Calculated properties

We ran optPBE-vdW on the (010) SbScTe surface (No. 62) (film thickness 8.1 Å) and found that its work function is 4.8 eV.

When the (010) GeSnTe3 surface (No. 46) (film thickness 12.6 Å) is calculated with DFT (r2SCAN) (remark: doubtful), the work function is 4.6 eV.